{"compound": "amorphous Al2O3 on amorphous InGaZnO4", "system": "added F atom (bonded to 2 Al at 1.76 to 1.98 Å with an angle of 113°; 4.2 Å into the amorphous Al2O3 from the interface) at an O vacancy with added 2 F (charge 0; 5.6 Å into the amorphous Al2O3 from the interface) in a stack", "method": "HSE06", "remark": "one small model of the interface", "IAO-derived net atomic charge q(F) in the ground state [e]": -0.49}